Computed values

1. bare α-Al2O3(0001), C atom (bonded to 3 H and O) of intact adsorbed MeOH, coverage 0.73 per nm²: PBEsol ΔSCF on r²SCAN+rVV10 geometries core-level C 1s binding energy (from the vacuum level of the adsorbate-free surface, calibrated to one measured line) 292.64 eV
2. reaction Ir(C2H4)(Cp)* → Ir(Cp)* + C2H4* on Ir(111): RPBE//rev-vdW-DF2 (remark: this method puts whole depositions too far uphill) reaction energy (each species adsorbed separately) -0.80 eV
3. hydrogenated amorphous silicon carbonitride (SiCN:H) with 39% H (modelled as Si36N22C28H54), reaction Si-C + HBr → Si-Br + H-C of one molecule with one Si-C bond, at one 1.92 Å bond picked for a low transition state, with the attacked Si bonded to 2 N and 2 C, and the leaving C to 1 H and 3 Si at angles of 93°, 102° and 146° to the bond: r²SCAN+rVV10 (remark: the glass is a bond-switching model; the highest of 2 saddles) calculated gap of the cell at Γ (at the transition state) 4.08 eV
4. F replacing O in amorphous HfO<sub>2</sub> between platinum (111) electrodes, 2.7 Å from the electrode's outer plane at interface 1, at a site bonded to 2 Hf + 1 Pt, 9.9×10¹³ per cm²: DFT (PBEsol) (remark: one site in one model; only its sign was checked against measurements) shift of the electron barrier (positive if the effective work function rises) -0.01 eV